Computed values

Formula, Space group, Case, Functional, Remark, Result
monoclinic hafnium oxide, -, "Cu–C defect pair (Cu_i–C_O), charge -1, on the O site with 4 Hf at 2.14 to 2.25 Å, atom: Cu with 3 O at 1.90 to 2.44 Å, 1 C at 1.92 Å and 5 Hf at 2.57 to 2.81 Å, part of the defect", DFT-r2SCAN, -, Cu Bader charge q (ground state) 0.46 e
clean Cu(111), -, "surface Cu atom (bonded to H and 9 Cu; level with the adsorbate-free surface's top heavy atom; one of 3 alike) beside reacted SiH3(OH) (split into H3OSi (on Cu) and H (on Cu)), surface concentration Γ = 1.14 nm⁻²", r2SCAN on r2SCAN+rVV10 geometries, other products may be lower, "ground-state QTAIM charge of Cu 0.08 e; Bader charge on Cu in the core-hole state, including the charge of the hole 0.57 e; full span of initial-state Cu 2p3/2 XPS shifts within the set of like atoms (highest − lowest) 0.06 eV"
hexagonal niobium disilicide, "P6_222, no. 180", Cu at an interstitial site (Cu_i), DFT-r2SCAN, -, "Bader charge on Cu -1.61 e; Cu site moment, m(Cu) 0 μ_B; defect relaxation volume 16.3 Å^3; nearest Cu–Si separation 2.12 Å; nearest Cu–Nb separation 2.68 Å"
cubic tantalum, "Im-3m, no. 229", "copper on a tantalum site at a coherent twin boundary (CTB) on (112), with an in-plane translation away from the ideal structure", DFT-r2SCAN, -, "Q_Bader(Cu), site nearest the fault plane -0.76 e; nearest-neighbour distance of Cu at the site closest to the fault plane 2.799 Å; Bader charge on Cu in the bulk-like region far from the fault -0.78 e; distance between Cu and its closest neighboring atom, far from the fault 2.838 Å; V_rel (far from the fault) -5.4 Å^3"
"SiO2(101) (α-cristobalite, single SiOH: 4.9 nm⁻²)", -, "Cu atom (in C5HCuF6O2; bonded to 2 O, and to O of the surface) of the adsorbed product of the step O-H* + Cu(hfac)2 → O-Cu(hfac)* + Hhfac, surface concentration Γ = 0.61 nm⁻²", r2SCAN on r2SCAN+rVV10 geometries, the product may have lower forms, ground-state QTAIM charge of Cu 1.18 e; Cu atomic spin moment (ground state) 0.64 μ_B